{"compound": "a-InGaZnO4 at a low density of 5.24 g/cm³", "system": "O atom (bonded to 1 In and 2 Ga; 3.40 Å from the defect) at an O vacancy holding two H (charge +2; as one H on metal and a hydroxyl; the missing O was bonded to 2 Ga and 1 Zn; nearest metals Ga at 1.9 Å, Ga at 1.9 Å, Zn at 2.6 Å, In at 3.6 Å and Ga at 3.8 Å)", "method": "r²SCAN", "remark": "such values missed their lab check; a learned potential made the glass", "quadrupole coupling C_Q of ¹⁷O [MHz]": 3.16, "field-gradient asymmetry η": 0.31}